Computed values

LiGe2VO6 (P21/c) | r²SCAN+U | pressure derivative of the band gap: -4.8 meV/GPa | theoretical ∂E<sub>g</sub>/∂(ln V): 0.49 eV | theoretical direct-gap volume deformation potential a<sub>V</sub>: 0.43 eV | volume scaling exponent of the magnetic moment: 0.16 | B: 103 GPa
FePt<sub>2</sub>Al<sub>4</sub> (#166) | r2SCAN meta-GGA | enthalpy of formation: -0.85 eV/atom
MgMn<sub>2</sub>Au<sub>4</sub>Al (#123) | r2SCAN meta-GGA | NN Au–Al separation: 2.75 Å | NN Mn–Au separation: 2.75 Å | NN Mg–Au separation: 2.81 Å
La<sub>3</sub>CuO (#62) | r2SCAN meta-GGA | enthalpy of formation: -1.28 eV/atom
perovskite calcium zirconium sulfide | r2SCAN meta-GGA | modulus of rigidity: 40.8 GPa | Young's modulus of elasticity: 104 GPa | transverse contraction ratio: 0.27 | crystal density: 3.39 g/cm3 | B: 73.5 GPa | universal anisotropy: 0.43
B20 cobalt monosilicide (#198) | r2SCAN meta-GGA | λ at the reflectance dip: 610 nm | reflectance at the dip minimum: 41 %
RbTiNbO<sub>5</sub> (#62) | r2SCAN meta-GGA | occupation n_4p per Rb atom: 6.0 | mean energy of the filled rubidium 4p states measured from the valence band edge: -8.66 eV | occupation n_3d per Ti atom: 2.0 | mean energy of the filled titanium 3d states measured from the valence band edge: -2.70 eV | occupation n_4d per Nb atom: 2.5 | mean energy of the filled niobium 4d states measured from the valence band edge: -3.25 eV
Pd<sub>5</sub>Ag<sub>2</sub>Au<sub>4</sub> (#2) | r2SCAN meta-GGA | electric field gradient V<sub>zz</sub> at Ag: -0.93 ×10²¹ V/m² | asymmetry parameter of the electric field gradient at Ag: 0.97
BaLa<sub>2</sub>Ag<sub>3</sub> (#123) | r2SCAN meta-GGA | volume: 29.7 Å^3/atom
NaCmMo2O8 (I-4) | r²SCAN shifted to the HSE06 gap | ordinary index n<sub>o</sub> at 589 nm (E ⊥ c): 2.16 | refractive index for 589 nm light polarised parallel to the c-axis: 2.10
Tb<sub>2</sub>Re<sub>3</sub>Si<sub>5</sub> (#128) | r2SCAN meta-GGA (remark: metallic, and in good metals electrons carry most of the heat) | bulk-to-shear modulus ratio: 1.81 | longitudinal sound velocity: 5.46 km/s | sound velocity v<sub>T</sub> (shear mode): 3.08 km/s | Debye velocity: 3.43 km/s | Debye temperature: 400 K | minimum lattice thermal conductivity κ<sub>min</sub>: 0.99 W/m·K
ScNi<sub>3</sub>Si<sub>2</sub> (#191) | r2SCAN meta-GGA | N_3d(E<sub>F</sub>) of Sc in states/(eV·Sc atom): 0.81 | N_3d(E<sub>F</sub>) of Ni in states/(eV·Ni atom): 0.59 | N_3p(E<sub>F</sub>) of Si in states/(eV·Si atom): 0.32
PuRuSb (#189) | r2SCAN meta-GGA | average Bader volume per Pu atom: 20.3 Å³ | average Bader volume per Ru atom: 20.3 Å³ | average Bader volume per Sb atom: 22.9 Å³
C<sub>2</sub>H<sub>6</sub>P<sub>2</sub>S<sub>6</sub> (#14) | r²SCAN+rVV10 | mean energy of the filled sulfur 3p states measured from the valence band edge: -2.55 eV
Ta<sub>2</sub>ZnAl<sub>3</sub> (#194) | r2SCAN meta-GGA | occupation n_5d per Ta atom: 4.3 | occupied Ta 5d band center relative to the Fermi level: -2.41 eV | occupation n_3d per Zn atom: 9.9 | occupied Zn 3d band center relative to the Fermi level: -8.55 eV | occupation n_3p per Al atom: 2.5 | occupied Al 3p band center relative to the Fermi level: -4.62 eV
LaY2Ga4 (Immm) | r2SCAN meta-GGA | unscreened free-carrier plasma energy ħω_p: 2.84 eV | minimum principal-axis bare plasma energy ħω_p,min: 2.07 eV | position of the lowest plasmon resonance: 13.34 eV | plasmonic figure of merit −ε′/ε″ at 633 nm: 0.09 | percentage of solar radiation absorbed by an opaque slab: 51 % | luminous transmittance of a 10 nm thick film: 35 %
C<sub>3</sub>H<sub>4</sub>KN<sub>3</sub>OS<sub>3</sub> (#2) | r²SCAN+rVV10 | elastic modulus c<sub>44</sub>: 9.6 GPa | elastic modulus c<sub>55</sub>: 12.6 GPa | elastic modulus c<sub>66</sub>: 5.9 GPa | elastic modulus c<sub>14</sub>: 0.5 GPa | elastic modulus c<sub>15</sub>: 2.7 GPa | elastic modulus c<sub>16</sub>: -1.8 GPa
Zr<sub>4</sub>SiC<sub>2</sub>Sb (#187), Mössbauer signal from 121Sb nuclei | r2SCAN meta-GGA | Sb isomer shift relative to InSb: 0.21 mm/s | quadrupolar coupling constant at the Sb nucleus: 10.35 mm/s | electric field gradient V<sub>zz</sub> at Sb: -23.6 ×10²¹ V/m² | asymmetry parameter of the electric field gradient at Sb: 0.00
ordered LaI<sub>0.5</sub>Cl<sub>2.5</sub> (#6) | r²SCAN+rVV10 shifted to the HSE06 gap | n (λ = 589 nm, E at 4° to a): 1.99 | refractive index at 589 nm nearly normal to the ab plane: 2.03 | refractive index along the b axis at 589 nm: 2.04
C<sub>20</sub>H<sub>14</sub>CuO<sub>10</sub> (#2) | r²SCAN+rVV10 | hole effective mass at 29° from the a axis: 20 m_e
BaIr<sub>2</sub>Zn<sub>5</sub> (#71) | r2SCAN meta-GGA | occupation n_5p per Ba atom: 6.0 | occupied Ba 5p band center relative to the Fermi level: -13.63 eV | occupation n_5d per Ir atom: 8.7 | occupied Ir 5d band center relative to the Fermi level: -2.40 eV | occupation n_3d per Zn atom: 10 | occupied Zn 3d band center relative to the Fermi level: -7.18 eV
BaCo2Ga9 (P6/mmm) | r2SCAN meta-GGA | volume-specific absorption cross-section σ<sub>abs</sub>/V of a small sphere in H₂O (400–700 nm): 10 μm²/μm³ | volume-specific absorption cross-section σ<sub>abs</sub>/V of a small sphere in H₂O (700–1350 nm): 2.3 μm²/μm³
ordered Ba<sub>1.5</sub>Sr<sub>0.5</sub>Mg (#99) | r2SCAN meta-GGA | product of resistivity and electron mean free path along the least favourable axis: 166 ×10⁻¹⁶ Ω m²
UPo3 (P21/m) | r²SCAN+rVV10 | closest Po–Po contact distance: 2.94 Å | NN U–Po separation: 3.21 Å
CuZnPdF<sub>6</sub> (#15) | r²SCAN+U | Zn NQCC (absolute value): 8.38 MHz | Zn NQR frequency ν<sub>NQR</sub> (highest line): 2.46 MHz
CrV<sub>2</sub>Cl<sub>6</sub> (#2) | HSE06 hybrid DFT | theoretical band gap: 3.17 eV
Ni<sub>8</sub>SiAs<sub>2</sub> (#12) | r2SCAN meta-GGA | elastic modulus c<sub>11</sub>: 277 GPa | elastic modulus c<sub>12</sub>: 139 GPa | elastic modulus c<sub>13</sub>: 135 GPa | elastic modulus c<sub>22</sub>: 303 GPa | elastic modulus c<sub>23</sub>: 167 GPa | elastic modulus c<sub>33</sub>: 268 GPa
P4O7S (P-1) | r²SCAN+rVV10 | hole effective mass at 8° from the a axis: 1.5 m_e | hole eff. mass (20° from [011]): 3.0 m_e | m<sub>h</sub>* (22° from b): 13 m_e
La3Ga3Al2 (Cmcm) | r2SCAN meta-GGA | reflectivity (450 nm): 49 % | reflectivity (550 nm): 50 % | reflectivity (633 nm): 51 % | reflectivity (650 nm): 51 %
Y<sub>8</sub>BTe<sub>3</sub>Se<sub>3</sub> (#166) | r²SCAN+rVV10 | N(E<sub>F</sub>): 0.53 per eV per atom
Mg2VNi3Bi3 (Cc) | HSE06 hybrid DFT | theoretical band gap: 0.16 eV
Sr2ZnAl3 (Cm) | r2SCAN meta-GGA | average Bader volume per Sr atom: 20.3 Å³ | average Bader volume per Zn atom: 26.8 Å³ | average Bader volume per Al atom: 26.8 Å³